First-principles data

## 27R-silicon carbide, under uniaxial strain of -2.4% in the [1-100] direction
PBEsol results
⟨ε⊥⟩: 0.386 %

## A-site-ordered spinel CuGaCr4S8, under uniaxial strain of -2% in the [111] direction
PBE results
remark: doubtful
⟨ε⊥⟩: 0.505 %

## Sn3S2Se4 in P3m1, trigonal, under uniaxial strain of -0.75% in the [1-100] direction
r²SCAN+D3(BJ) results
⟨ε⊥⟩: 0.207 %

## barium iron niobate in P4/mmm, tetragonal, under uniaxial strain of +3.6% in the [001] direction
r2SCAN results
remark: not the ground state
⟨ε⊥⟩: -0.770 %

## HfSnS4 in P-3m1, trigonal, under uniaxial strain of +0.8% in the [11-20] direction
r²SCAN+D3(BJ) results
⟨ε⊥⟩: -0.176 %

## A-type praseodymium(III) oxide, under uniaxial strain of -1.5% in the [1-100] direction
PBE results
⟨ε⊥⟩: 0.676 %

## ordered Ge2.5Si0.5N4 in R-3m, rhombohedral, under uniaxial strain of -2.4% in the [1-100] direction
r2SCAN results
⟨ε⊥⟩: 0.474 %

## molybdenum sulfide selenide in P-3m1, trigonal, under uniaxial strain of -0.5% in the [11-20] direction
r²SCAN+D3(BJ) results
⟨ε⊥⟩: 0.093 %

## AlSc3O6 in R3, rhombohedral, under uniaxial strain of -3% in the [0001] direction
PBE results
⟨ε⊥⟩: 0.686 %

## alpha-sodium disulfide in P-62m, hexagonal, under uniaxial strain of +3% in the [11-20] direction
PBEsol results
⟨ε⊥⟩: -0.697 %

## ordered Sn0.5Ge0.5 in I-4m2, tetragonal, under uniaxial strain of -1% in the [110] direction
PBEsol results
⟨ε⊥⟩: 0.260 %

## Li2CuO2 in C2/c, -1.5% uniaxial strain along [100]
LDA results
remark: doubtful
⟨ε⊥⟩: 0.523 %

## MoVS2Te2 in P3m1, trigonal, under uniaxial strain of +0.75% in the [1-100] direction
PBE+D3(BJ) results
⟨ε⊥⟩: -0.122 %

## HfZr2Nb2N5 in R3m, rhombohedral, under uniaxial strain of +1% in the [0001] direction
r2SCAN results
⟨ε⊥⟩: -0.325 %

## FeLa2BiO6 in R-3, rhombohedral, under uniaxial strain of -0.8% in the [1-100] direction
r2SCAN results
⟨ε⊥⟩: 0.281 %

## ordered Cd0.75Zn0.25Se in P3m1, trigonal, under uniaxial strain of +4.5% in the [11-20] direction
PBEsol results
⟨ε⊥⟩: -1.628 %

## ordered BaZr0.5Ti0.5O3 in P4/mmm, tetragonal, under uniaxial strain of +2% in the [110] direction
PBEsol results
⟨ε⊥⟩: -0.447 %

## TaNbN2 in P321, +0.75% uniaxial strain along [1-100]
PBEsol results
⟨ε⊥⟩: -0.194 %

## hexagonal WO3 in P6/mmm, +1.6% uniaxial strain along [0001]
PBEsol results
⟨ε⊥⟩: -0.103 %

## NaLiSbNbS6 in R3, rhombohedral, under uniaxial strain of +1.5% in the [0001] direction
PBE results
⟨ε⊥⟩: -0.083 %

## SrBiFeMnO6 in R3, rhombohedral, under uniaxial strain of -3% in the [0001] direction
PBE results
⟨ε⊥⟩: 0.678 %

## wurtzite boron nitride, under uniaxial strain of -1% in the [11-20] direction
PBEsol results
⟨ε⊥⟩: 0.097 %

## ordered ZnS0.6Se0.4 in R3m, rhombohedral, under uniaxial strain of +2% in the [1-100] direction
PBE results
⟨ε⊥⟩: -0.556 %

## HfTi3N4 in R-3m, -1% uniaxial strain along [0001]
r2SCAN results
⟨ε⊥⟩: 0.267 %